With HSE06 hybrid DFT, we obtain for the Al_{Zr}-W_{Hf} associate in HfZrO₄ (space group Pc) (chemically ordered alloy, most stable configuration at every charge state) (remark: the supercell may bias an open shell's anisotropy; its two charges lie on unlike sites or axes; it may have changed its form; a charge isn't stable at this strain; not checked against measurements) an ε(+1/0) − E_VBM at +2% biaxial (001) strain of 3.673 eV.